First-principles data

1. one H trapped in an O vacancy in amorphous In2O3: HSE06 (relaxed in HSE06) (remark: a learned potential made the glass; not checked against measurements; only 7 of 21 sites gave a value; leaves out levels buried in the valence band; some of its traps are shallow in r2SCAN, and may ionise in a larger cell) standard deviation over sites of the filled Kohn-Sham defect level (charge -1) 0.16 eV
2. H_O in a-InZnO (In:Zn = 1:3): hybrid DFT (HSE06) (remark: a learned potential made the glass; not checked against measurements; leaves out levels buried in the valence band; some of its traps are shallow in r2SCAN, and may ionise in a larger cell) standard deviation over sites of the filled Kohn-Sham defect level (charge -1) 0.27 eV
3. an O vacancy in amorphous In-Ga oxide (In:Ga = 3:1): hybrid DFT (HSE06) (remark: a learned potential made the glass; probably too shallow; leaves out levels buried in the valence band; some of its traps are shallow in r2SCAN, and may ionise in a larger cell) standard deviation over sites of the filled Kohn-Sham defect level (charge 0) 0.34 eV
4. hydrogen interstitial (H_i) in amorphous In-Ga oxide with In:Ga = 1:5: hybrid DFT (HSE06) (remark: a learned potential made the glass; not checked against measurements; leaves out levels buried in the valence band; some of its traps are shallow in r2SCAN, and may ionise in a larger cell) standard deviation over sites of the filled Kohn-Sham defect level (charge -1, as a hydroxyl beside two trapped electrons) 0.35 eV
5. interstitial H in amorphous In-Ga oxide (In:Ga = 2:1): HSE06 (relaxed in HSE06) (remark: a learned potential made the glass; not checked against measurements; leaves out levels buried in the valence band; some of its traps are shallow in r2SCAN, and may ionise in a larger cell) standard deviation over sites of the filled Kohn-Sham defect level (charge -1, as a hydroxyl beside two trapped electrons) 0.33 eV
6. O vacancy in amorphous In–Ga–Zn–O with a cation ratio In:Ga:Zn of 1:1:2: DFT (r2SCAN) (remark: a learned potential made the glass; probably too shallow; leaves out levels buried in the valence band; some of its traps are shallow in r2SCAN, and may ionise in a larger cell) standard deviation over sites of the filled Kohn-Sham defect level (charge 0) 0.28 eV
7. O vacancy filled by one H in amorphous In-Ga-Zn oxide, In:Ga:Zn atomic ratio 1:2:1: DFT (r2SCAN) (remark: a learned potential made the glass; not checked against measurements; leaves out levels buried in the valence band; some of its traps are shallow in r2SCAN, and may ionise in a larger cell) standard deviation over sites of the filled Kohn-Sham defect level (charge -1) 0.35 eV
8. an O vacancy holding one H in amorphous InGaZnO4 of low density (5.24 g/cm³): HISS (remark: a learned potential made the glass; not checked against measurements; leaves out levels buried in the valence band; some of its traps are shallow in r2SCAN, and may ionise in a larger cell) standard deviation over sites of the filled Kohn-Sham defect level (charge -1) 0.45 eV